r²SCAN run on Ti₂As (space group Pnma) finished: mean density of states in a window of roughly ±0.4 eV centred on EF = 0.778 states/eV per atom
PBEsol+SOC run on Co₃Ru₂ (space group Immm) finished: mean density of states in a window of roughly ±0.2 eV centred on EF = 1.378 states/eV per atom, maximum local spin moment = 1.588 μ_B, largest orbital moment magnitude on any atom = 0.078 μ_B
HSE06 run on MoNiP (space group Pnma), Cr substituting for Mo, 1 in 8 (remark: doubtful) finished: ΔE_sub = -0.29 eV
PET-OMAD-S (machine-learned potential) run on Na3InP2 (space group P21/c) finished: enthalpy of formation = -0.39 eV atom⁻¹
PBEsol run on NaCa2AgBr6 (space group R3), Lu substituting for Ca (site 1 of 2), 1 in 6 (remark: doubtful: the moment doesn't fit the electron count, so bands are partly filled on this k-mesh) finished: total spin moment ms of the cell = 0.778 μ_B, maximum local spin moment = 0.167 μ_B
r2SCAN+SOC run on ZnCu₅Au₄(110) surface (space group C2/m), 11.2 Å thick film finished: theoretical bandgap = 0.00 eV
HSEsol run on monoclinic ScNa₃F₆, point defect Cd_Sc, 1 in every 4 substituted finished: theoretical max. energy gap near EF = 6.872 eV, theoretical HOMO-LUMO gap = 0.560 eV, total spin moment ms of the cell = 1 μ_B, maximum local spin moment = 0.251 μ_B
PBEsol run on AgLi₂AsSeS₃ (space group Cm) finished: average distance d_avg from S to the 4 nearest atoms = 2.369 Å, average distance d_avg from Se to the 4 nearest atoms = 2.492 Å
HSE06 run on Al₃ZnPt₄(100) surface (space group I4/mmm), 6.0 Å thick film finished: theoretical bandgap = 0.00 eV
EV93 run on NiGe2 (space group Fm-3m) finished: mean density of states in a window of roughly ±0.4 eV centred on EF = 0.366 states/eV per atom
PBEsol run on TaHf₇C₆N₂ (space group Cm), neutral point defect V_Hf (site 7 of 7), relative to the pure elements, supercell of 48 atoms finished: energy of formation = 7.61 eV
MACE-MPA-0 (machine-learned potential) run on Fe2NiB2 (space group Immm) finished: alloy formation enthalpy from the Immm parent compounds Fe₃B₂ and Ni₃B₂ = -13.02 meV/atom